1. amorphous phase of In-Ga-Zn-O with 3:1:2 cation stoichiometry, O atom (bonded to 2 In and 1 Zn at 1.89 to 2.11 Å), undefected host, quenched structure no. 1: r²SCAN with semicore states (remark: such values missed their lab check; a learned potential made the glass) ¹⁷O quadrupolar coupling constant C_Q 3.38 MHz
2. O-vacancy defect near the interface of an amorphous Al2O3 film on amorphous In3GaZn2O8, 5.2 Å from interface 2 in a-Al2O3, coordinated by 3 Al, EF at the a-In3GaZn2O8 VBM, chemical potential referenced to O2 molecules: DFT (r2SCAN) (remark: one site in one model; not checked against measurements) E^f (q = +1) 4.89 eV, E^f (q = 0) 6.98 eV
3. the aqueous cleavage of the Si-N bond of Si(NH2)3-N(SiH3)2 (a cluster model of silicon nitride) by H2PO4⁻, 3 further explicit waters, etchant at 1 mol/L, associative path: LC-ωPBE-D3(BJ)/SMD//B3LYP-D4 (remark: this method missed its lab check) G_rel of the reactant complex (RC) at 25 °C, with the infinitely separated reactants set to zero 7.1 kJ/mol, first transition-state free energy referenced to the reactants at infinite separation (silicon–oxygen bond formation, 25 °C) 32.6 kJ/mol, Gibbs free energy at 25 °C of adduct intermediate Int1 referenced to the infinitely separated reactants -19.0 kJ/mol, Gibbs free energy of the second transition state (H transfer) relative to the separated reactants at 25 °C 5.7 kJ/mol, ΔG(separated reactants → adduct Int2) at 25 °C 1.1 kJ/mol, Gibbs energy ΔG of the Si–N bond-breaking transition state TS3 at 25 °C referenced to infinitely separated reactants 7.4 kJ/mol
4. polar orthorhombic (Pca21) Hf0.25Zr0.75O2 with Ce on 6.25% of the cation sites, stress-free, one quasi-random Zr23Hf7Ce2O64 cell: r²SCAN+rVV10 lattice parameter a 5.280 Å, unit-cell edge b 5.078 Å, unit-cell dimension along the c axis 5.101 Å
5. elementary step *Ir(hfac)(CO) → *Ir(CO) + *hfac over Ir(211), hfac: hexafluoroacetylacetonate: r²SCAN+rVV10//rev-vdW-DF2 (remark: the same calculation in rev-vdW-DF2 missed its lab check; no saddle was found on the path) energy barrier of the proposed pathway from the adsorbed reactant 0.28 eV
6. monoclinic HfO2 (space group P21/c), interstitial Mo: G₀W₀@r²SCAN + r²SCAN relaxation energies (remark: a lower state may be missing; less sure for a partly filled d or f shell; the host's gap may be too narrow; not converged with the cell's size; not checked against measurements) E(0/+) - E_VBM 4.42 eV
7. bixbyite indium(III) oxide, Ni dopant on an In site (NiIn), 8a site, CN = 6 (O), d_avg = 2.18 Å: DFT (r2SCAN) number of unpaired spins in charge state +1 0.0, number of unpaired spins in charge state 0 1, number of unpaired spins in charge state -1 2, local magnetic moment on the Ni atom in charge state 0, within its PAW sphere 0.92 μB, local magnetic moment on the Ni atom in charge state -1, within its PAW sphere 1.67 μB
8. Si (silicon), Zn-N pair (ZnSi–NSi), energetically preferred configuration in each charge state: DD-r²SCAN lowest principal elastic dipole moment at charge -1 and EF = Ev (positive sign: defect expands the lattice) -14.3 eV, intermediate principal component of the defect elastic dipole in charge state -1, Fermi energy at the valence-band maximum, positive for a defect that expands the host -14.3 eV, largest principal elastic dipole component, q = -1, Fermi level referenced to and set at the VBM (positive sign for lattice dilation) -7.7 eV